{"compound": "an extra Ge atom in amorphous Ta50C25N25", "system": "relaxed from the largest voids, mean over sites", "method": "DFT (r2SCAN)", "remark": "this method missed its lab check; a learned potential made the glass; some hops end in hardly any well; the glass settled further at some sites; single hops understate the barrier to diffusion", "minimum single-hop barrier [eV]": 2.19, "transition-state solution energy for the easiest hop, relative to bulk germanium [eV]": 3.25}
{"compound": "bimolecular gas-phase exchange RuOF4 + SiCl4 → RuOClF3 + SiCl3F", "method": "PW6B95-D3(BJ)//ωB97X-D3(BJ)", "remark": "not checked against measurements", "enthalpy barrier at 298 K with respect to the free reactants on the singlet potential energy surface [kJ/mol]": 53.1}
{"compound": "Mo substituting for Cu at the (211) twin boundary in θ-CuAl2", "system": "1.36 solute atoms per nm²", "method": "LAK + Landauer transport", "remark": "the same calculation in r2SCAN missed its lab check on pure metals' clean boundaries; may include another fault beside the boundary; may not be converged", "ΔRA relative to the clean boundary [fΩ m²]": 0.131, "specific resistance [fΩ m²]": 1.08, "average probability of electron reflection [%]": 50.1, "Landauer G/A [×10¹⁵ S/m²]": 0.4649}
{"compound": "amorphous InGaZnO4 generated with a cooling rate of 270 K/ps", "system": "H atom (neighbours Zn at 1.69 Å (which has 4 O), In at 1.78 Å (4 O); nearest O at 2.60 and 2.62 Å) at an O vacancy holding one H (charge 0; as H on metal; the missing O was bonded to 2 In, 1 Ga and 1 Zn; nearest metals In at 2.1 Å, Zn at 2.2 Å, In at 2.3 Å, Ga at 3.2 Å and Ga at 3.4 Å)", "method": "LAK on r2SCAN geometries", "remark": "not checked against measurements; a learned potential made the glass; it may ionize in a larger cell; this form is never the stable one in HSE06", "¹H Fermi contact hyperfine coupling [MHz]": 56.6, "¹H hyperfine coupling tensor principal component (smallest in magnitude) [MHz]": 54.9, "¹H hyperfine coupling tensor principal component (intermediate in magnitude) [MHz]": 55.0, "largest-magnitude principal value of the ¹H hyperfine tensor [MHz]": 60.0}